Computed values

Formula; Space group; Case; Functional; Remark; Result
P42/nmc tetragonal ZrO2:(Sc,F), Sc on 3.12% of cation sites, F on 1.56% of anion sites; -; stress-free, one quasi-random Zr31ScO63F cell; DFT-PBEsol; the same calculation in r2SCAN+rVV10 missed its lab check; "orientationally averaged static dielectric constant, clamped cell 53.4; minimum principal value of the static relative permittivity tensor at fixed strain 19.7; intermediate principal component of the static permittivity tensor (clamped) 67.3; highest principal static k value at fixed strain 73.2"
amorphous Ga2O3; -; O atom (neighbours Ga at 1.88 Å (which has 5 O), Ga at 1.92 Å (5 O), Ga at 1.96 Å (5 O)), defect-free, quenched sample 4; LAK ΔSCF on r2SCAN geometries; "not checked against measurements; a learned potential made the glass"; O 1s BE shift vs. mean O BE of the defect-free film -0.44 eV
hydroxylated monoclinic ZrO2(-111) with 4.5 bridging OH nm⁻²; -; "reaction O-H* + MoCl5 → O-MoCl4* + HCl at a full inhibitor layer of acetylacetone (enol) (bound by Hacac + OH* → C5H7O2* + H2O; 3.0 per nm²), less one molecule per cell,, 1.33 nm² cell, gas at 10 Pa"; transition-state theory on r2SCAN+rVV10; "not checked against measurements; from a constrained structure, not a true saddle; the reference layer relaxed to a lower form; the top may be a constrained point on the way into the layer; with estimated vibrations"; "log10 of net reaction events per site per second at 250 °C, disregarding competing reactions 0.0; log10 of net reaction events per site per second at 400 °C, disregarding competing reactions -0.3; log10 of net reaction events per site per second at 550 °C, disregarding competing reactions -0.5"
asymmetric 41.0° grain boundary (1 -11 7)/(3 -3 1) (Σ57) in CsCl-type RuAl; -; -; DFT-PBEsol; not checked against measurements; grain-boundary energy γGB 1.8 J/m^2
wurtzite ZnO doped with 66.7% Mg on the cation sites; -; (0001) film at +1% biaxial strain, one quasi-random Mg32Zn16O48 cell; r2SCAN+rVV10; -; "mean Z* of Mg normal to the c axis 1.85 e; mean Born dynamical charge of Mg along [0001] or [001] (c axis) 1.95 e; mean Z* of Zn normal to the c axis 1.96 e; mean Born dynamical charge of Zn along [0001] or [001] (c axis) 1.99 e; mean Z* of O normal to the c axis -1.88 e; mean Born dynamical charge of O along [0001] or [001] (c axis) -1.96 e"
monoclinic HfO2; -; gold interstitial, net spin 0 μB at charge +3 and 1 μB at charge +2; DD-r2SCAN; "one charge is never the lowest (negative U); from an extrapolated curve; such barriers missed their lab check, and real ones can be far lower"; classical electron trapping barrier from configuration-coordinate potential energy curves, defect charge +3 before capture 1.19 eV
alpha-quartz SiO2; P3221; interstitial B, charge +1, C1 symmetry, atom: the defect's B, with 3 O as neighbours; DFT (r2SCAN); the structure may be metastable in r2SCAN; "Einstein frequency along the stiffest axis (all other atoms fixed) 1349 cm-1; ν̃_E (intermediate-stiffness axis, all other atoms fixed) 945 cm-1; lowest vibrational wavenumber from the single-atom partial Hessian (all other atoms frozen) 550 cm-1"
the aqueous oxidation of the Si-Si bond of Si(OH)2F-SiH3 (a cluster model of silicon) by peracetic acid; -; 3 further explicit waters, etchant at 1 mol/L, multistep oxidation; PBE0-D3(BJ)/SMD//B3LYP-D4; "this method missed its lab check; the change with temperature is unreliable"; log10 of the Eyring rate constant per bond (s⁻¹) at 80 °C and 1 M etchant 3.5
individual Pt adatom at the Cu(111) B-step with triangular microfacets; -; -; transition-state theory on r2SCAN+rVV10; "this method missed its lab check on barriers; the adatom is metastable, as it's lower once it enters or rearranges the surface; the prefactor is assumed, and may be tenfold off; only a scale, as the barrier is under 3 kT"; "exchange-mediated step-descent rate per path, 25 °C 6e+11 s⁻¹; exchange-mediated step-descent rate per path, 100 °C 7e+11 s⁻¹; exchange-mediated step-descent rate per path, 250 °C 8.3e+11 s⁻¹; exchange-mediated step-descent rate per path, 400 °C 9.1e+11 s⁻¹"
an isolated pair of neutral He and Fe atoms; -; lowest electronic state found, head-on collision, by centre-of-mass energy; scalar-relativistic MP2; not checked against measurements; "distance of closest approach r0 at E = 1 eV 1.775 Å; distance of closest approach r0 at E = 3 eV 1.279 Å; distance of closest approach r0 at E = 10 eV 0.996 Å; distance of closest approach r0 at E = 30 eV 0.764 Å; distance of closest approach r0 at E = 100 eV 0.532 Å; distance of closest approach r0 at E = 300 eV 0.3631 Å"
gas-phase dissociation MgH(OiPr)⁻ → MgH⁻ + OiPr; -; -; ωB97M-V//ωB97X-D3(BJ); not checked against measurements; ΔE_diss(0 K) 3.51 eV
short-circuited LaNiO3(001)/Hf0.5Zr0.5O2(001)/LaNiO3(001) capacitor with a polar Pca2_1 film and NiO2-terminated electrodes; -; 8 cation planes thick, ordered alloy, cubic perovskite LaNiO3 strained to fit the film, abrupt single-domain model, polarization counted from cubic fluorite; r2SCAN+rVV10; not checked against measurements; "minimum principal strain of the electrode matched to the film (tensile positive) -6.2 %; first principal strain ε1 of the electrode lattice-matched to the film (tension positive) -2.3 %"
CCHC(C)O adsorbed on the Mo (110) facet; -; -; r2SCAN+rVV10//rev-vdW-DF2; the same calculation in rev-vdW-DF2 missed its lab check; formation energy referenced to gas-phase CH4, H2O and H2 4.08 eV
GaN(0001) with 75% of the surface Ga atoms terminated by OH and 25% by H2O, after replacement of 8.6 OH/nm² with F; -; reaction OH(surface) + HF(g) → F(surface) + H2O(g), 1.05 nm² cell; RPBE//r2SCAN+rVV10; "not checked against measurements; the polar slab has an unscreened field; the starting surface has a lower form"; "mean energy of reaction for building up this coverage from zero -0.30 eV; mean energy of reaction for raising the coverage from 5.7 per nm² to this value -0.18 eV"
low-density amorphous structure of InGaZnO4 at 5.24 grams per cubic centimetre; -; "Ga atom (neighbours O at 1.85, 1.86 and 1.87 Å; nearest metal Ga at 2.95 Å; 1.8 Å from the defect) with the most spin in its sphere at an O vacancy (charge +1; the missing O was bonded to 1 Ga and 3 Zn; nearest metals Ga at 1.8 Å, Zn at 2.5 Å, Zn at 2.5 Å, Zn at 2.7 Å and Zn at 3.7 Å)"; HSE06 on r2SCAN geometries; "a learned potential made the glass; this form is never the stable one in HSE06"; "l = 0 component of the spin population in the atom's PAW augmentation sphere 0.139 electrons; p component of the local spin magnetization in the PAW sphere 0.126 electrons; local d spin magnetization in the PAW sphere 0.005 electrons"
Co(CH3NC(CH3)NCH2) adsorbed on Co/Si-terminated CoSi(100) precovered with 6.8 SiCl per nm²; -; 1.17 nm² cell; r2SCAN+rVV10//rev-vdW-DF2; "the same calculation in rev-vdW-DF2 missed its lab check on clean surfaces; the energy of spin polarization is rev-vdW-DF2's; the layer has a lower arrangement that the search missed; the slab's lower magnetic state isn't used; it binds differently on the clean surface"; shift in adsorption energy vs. the clean surface (positive if weaker) 0.29 eV
atomic N adlayer on Ni(111); -; 0.85 nm² cell; optB88-vdW//rev-vdW-DF2; not checked against measurements; "average formation energy per adsorbate at a coverage of 1.2 nm⁻², relative to gas-phase N2 -0.22 eV; average formation energy per adsorbate at a coverage of 4.7 nm⁻², relative to gas-phase N2 -0.20 eV; average formation energy per adsorbate at a coverage of 7.1 nm⁻², relative to gas-phase N2 -0.06 eV; average formation energy per adsorbate at a coverage of 18.9 nm⁻², relative to gas-phase N2 1.37 eV"
gas-phase dissociative electron attachment e⁻ + InH3(NCMe) → InH3⁻ + MeCN; -; NCMe: acetonitrile; B2GP-PLYP-D3(BJ)//ωB97X-D3(BJ); not checked against measurements; thermochemical threshold at 0 K 0.09 eV
gas-phase dissociation AsH2(OEt) → AsH(OEt) + H; -; -; CCSD(T)//ωB97X-D3(BJ); not checked against measurements; energy required to break the bond at T = 0 K 2.99 eV
conversion of adsorbed CCHCHCHCCH2CH2CO and adsorbed oxygen into adsorbed CCHCHCHCCHCH2CO and adsorbed OH on Rh(211); -; -; harmonic transition-state theory on r2SCAN+rVV10//rev-vdW-DF2; "the same calculation in rev-vdW-DF2 missed its lab check on barriers; the slab's lower magnetic state isn't used"; "base-10 logarithm of the per-site forward rate constant in s⁻¹ at 200 °C and unit coverages 0.8; base-10 logarithm of the per-site forward rate constant in s⁻¹ at 300 °C and unit coverages 2.7; base-10 logarithm of the per-site forward rate constant in s⁻¹ at 400 °C and unit coverages 4.1; log10 of the reverse rate constant in s⁻¹ at 300 °C, per site at unit coverages -2.4"
Al6Re; Cmcm; Al on Re's site; LAK + defect scattering theory; "not checked against measurements; only the initial slope, as a whole at.% may add far less; may not be converged with the cell's size"; Tr(Δρ0)/(3c) (c → 0) 152 μΩ cm per at.%
an isolated pair of neutral Mn and Zn atoms; -; lowest electronic state found, relative to the separate atoms; scalar-relativistic Hartree-Fock; not checked against measurements; "interaction energy at a separation of 2 Å 3.135 eV; interaction energy at a separation of 2.2 Å 1.904 eV; interaction energy at a separation of 2.4 Å 1.193 eV; interaction energy at a separation of 2.6 Å 0.723 eV; interaction energy at a separation of 2.8 Å 0.466 eV"
a-Al2O3; -; reaction Al-O + H2S → Al-SH + H-O of one molecule with one Al-O bond, at one 1.77 Å bond picked for a low transition state, with the attacked Al bonded to 4 O, and the leaving O to 3 Al at angles of 91° and 138° to the bond; r2SCAN+rVV10; a learned potential made the glass; "theoretical Γ-point band gap of the cell before the molecule is introduced 4.31 eV; theoretical Γ–Γ gap of the periodic cell at the reactant-complex geometry 4.37 eV"
Si(001)-2×1 surface without adsorbates; -; gain peak (mostly the scissor of NH2 bonded to Si) in the infrared difference spectrum (after less before, reacting groups only, field normal to the surface, 20 cm-1 line width) of the step NH3(g) → NH2* + H* (at the two atoms of one dimer (bare Si and bare Si)), 2.4 nm² cell; r2SCAN+rVV10; "not checked against measurements; this method's intensities are noisy on Si and Ge, and weak ones by twofold or more; the product may have lower forms"; ΔIIR gained per cell (equal-height single line) 57 km/mol